Calculated properties

crystal, symmetry, theory, result
Sr2FeZrO6, P4/mmm, r²SCAN+U, Sr 4d PDOS at E_F (states/eV/Sr atom) 0.001; Fe 3d PDOS at E_F (states/eV/Fe atom) 0.13; Zr 4d PDOS at E_F (states/eV/Zr atom) 0.011; O 2p PDOS at E_F (states/eV/O atom) 0.074
Ba3Pt2In, P21/c, r2SCAN meta-GGA, Ba 5d PDOS at E_F (states/eV/Ba atom) 0.50; Pt 5d PDOS at E_F (states/eV/Pt atom) 0.15; In 5s PDOS at E_F (states/eV/In atom) 0.022; In 5p PDOS at E_F (states/eV/In atom) 1.00
ZrTaMn2Ir2Al2, P-4m2, r2SCAN meta-GGA, volume 15.5 Å³/atom
Ba2CuSbO6, I4/mmm, r2SCAN meta-GGA, reflectance at 450 nm 6 %; reflectance at 550 nm 33 %; reflectance at 633 nm 33 %; reflectance at 650 nm 32 %